1. the reaction Si3H8* → SiH3SiH2* + SiH3* on Si-terminated C54-TiSi2(111) precovered with 10.3 Cl per nm², 1.36 nm² cell: harmonic transition-state theory on r2SCAN+rVV10//rev-vdW-DF2 (remark: the same calculation in rev-vdW-DF2 missed its lab check on clean surfaces' barriers; the surface itself rearranges; the layer rearranges into a lower form than its reference; an adsorbed state may be short-lived; it may split as it lands; the layer has a lower arrangement that the search missed; the saddle has no imaginary mode on a rigid slab; counts from the reactant's rearranged layer; the top may be too high, as its layer is in a higher form than the reactant's; may include a further rebuilding of the surface) log10(k1/s⁻¹), forward step, T = 200 °C -18.0, log10(k1/s⁻¹), forward step, T = 300 °C -13.1, log10(k1/s⁻¹), forward step, T = 400 °C -9.6
2. sinoite (Si2ON2), Ba_Si center, best-case growth conditions for incorporation, μ_Ba = -3.15 eV and μ_Si = -1.6 eV with the elemental standard states as zero: r2SCAN with HSE06 band edges (remark: not converged with the cell's size; not checked against measurements) E_f(q = 0, EF = E_VBM) 8.82 eV, E_f(q = -1, EF = E_VBM) 10.82 eV, E_f(q = -2, EF = E_VBM) 13.86 eV, formation energy ΔEf with the Fermi level at the center of the bandgap 7.25 eV
3. amorphous 1:3:2 indium-gallium-zinc oxide, O atom (bonded to 3 Ga; 3.23 Å from the defect) at interstitial H (charge -1; as a hydroxyl; nearest metals Zn at 2.4 Å, Zn at 2.5 Å, Zn at 2.8 Å, In at 2.9 Å and Ga at 2.9 Å): HSE06 on r2SCAN geometries (remark: such values missed their lab check; a learned potential made the glass; metals trap two of the electrons, and in HSE06 such forms are almost never as stable as charge +1) C_Q (e²qQ/h) of ¹⁷O 5.98 MHz
4. Ru(0001) (clean surface), reaction HfCp(NMe2)3 → C11H22HfN3* + H* (by C-H scission; HfCp(NMe2)3 = (cyclopentadienyl)tris(dimethylamido)hafnium) at a full inhibitor layer of methanethiol (bound by MeSH → CH3S* + ½ H2; 6.3 per nm²), 1.57 nm² periodic slab model: rev-vdW-DF2//r2SCAN+rVV10 (remark: not checked against measurements; an unconfirmed saddle; the inhibitors move aside, over an unknown barrier) TS energy relative to separated reactants 1.34 eV, activation energy from the adsorbed state 1.89 eV, ΔETS = ETS(with inhibitor) − ETS(without inhibitor), best site on each surface 3.67 eV